First-principles data

Crystal  Symmetry  Case  Functional  Remark  Result
Mg2TeS  #62  -  DFT-r2SCAN  -  bulk modulus B 42 GPa
Sm2OS2  #14  -  DFT-r2SCAN  -  D_calc 6.13 g/cm³; formation energy with respect to competing phases 4 meV/atom
Sr4AsI5  P2/m  -  vdW-DF-cx  -  average volume per atom 40.6 Å^3/atom
ReSrO4  #14  -  DFT-r2SCAN  -  ΔEf -2.35 eV/atom
Mo2AlB2  I-4m2  -  DFT-r2SCAN  -  ΔEf -0.48 eV/atom
W10Ge10Si9  #12  -  DFT-r2SCAN  -  ΔEf -0.08 eV/atom
(101)-oriented Al4Au3Zr2 surface  #64  -  DFT-r2SCAN  -  surface energy per unit area 1.46 J/m2
HfCr2InK2Se8  #12  -  DFT-r2SCAN  -  D_calc 4.68 g/cm³; formation energy with respect to competing phases 41 meV/atom; energy of cohesion 3.78 eV/atom; DOS(EF) 0.33 per eV per atom
AlGaZrGe  #119  -  DFT-r2SCAN  -  ΔEf -0.45 eV/atom
Pb2Te3  #15  -  DFT-HSE06  -  theoretical lowest direct bandgap 0.83 eV; theoretical band gap in the presence of spin-orbit coupling 0.41 eV
Li3NdAs2  P-3m1  -  G0W0 from r2SCAN, before the exciton  4f levels left out  theoretical G₀W₀ quasiparticle gap (excitonic effects neglected) 0.88 eV
Fe9Al  P4/nmm  -  DFT-r2SCAN  the magnetic order is undecided  total magnetic moment per atom 0.00 μ_B/atom
Gd9La7Si8O40  #1  -  DFT-r2SCAN  -  bulk modulus B 131 GPa
AuMnTe4  #10  -  DFT-PBEsol  -  bulk modulus B 36 GPa
CrB-type tantalum monoboride  -  -  DFT-PBEsol  -  total magnetic moment per atom 0.00 μ_B/atom
ZnTlOF3  #31  -  r2SCAN+rVV10  -  bulk modulus B 82 GPa
SnZnLi2Te4  #82  hydrogen interstitial  the study of a defect (r2SCAN+rVV10, against HSE06's band edges)  -  defect formation energy at mid-gap under the most favorable growth conditions 1.74 eV
Pb2AgLa  #123  -  DFT-r2SCAN  -  bulk modulus B 57 GPa
ZrHf2Ca2C3O2  #139  -  DFT-r2SCAN  -  total magnetic moment per atom 0.00 μ_B/atom
Zn4O9As2  #14  -  DFT-r2SCAN  -  ΔEf -1.54 eV/atom
Ti6N5  #12  -  DFT-PBEsol  -  total magnetic moment per atom 0.00 μ_B/atom
Y2Bi12PtRuO24  P-1  -  DFT-r2SCAN  -  bulk modulus B 60 GPa
(10-2)-oriented Sc5Sr2O9 surface  #12  -  DFT-r2SCAN  -  surface energy per unit area 1.24 J/m2
Pt2PdNi2  #166  -  DFT-r2SCAN  -  ΔEf -0.07 eV/atom
Pd6PtAu2Hg9  Cmmm  -  DFT-r2SCAN  -  modulus of elasticity in shear 20 GPa; Young's modulus E 56 GPa
(001)-oriented lithium dimolybdate surface  #15  -  r2SCAN+U+rVV10  -  surface energy per unit area 0.45 J/m2
(110)-oriented Pd12Cu4S7 surface  #217  -  RPBE  -  non-dissociative H2 adsorption energy with the RPBE functional -0.40 eV
MoHg11Te4S8  #1  -  r2SCAN+rVV10  -  modulus of elasticity in shear 9 GPa; Young's modulus E 26 GPa
In2MgSiO4  #8  -  DFT-r2SCAN  -  D_calc 4.93 g/cm³; formation energy with respect to competing phases 181 meV/atom; energy of cohesion 4.94 eV/atom
YTlTeSe  #11  -  DFT-HSE06  -  theoretical lowest direct bandgap 1.93 eV; theoretical band gap in the presence of spin-orbit coupling 1.65 eV
Cr6Lu3LaO24  #2  silver interstitial  DFT-r2SCAN  may include the filling of a band  Ag–host binding energy for a single guest atom 0.03 eV
Zn2Ca6As2Se5  #166  -  r2SCAN+rVV10  -  total magnetic moment per atom 0.00 μ_B/atom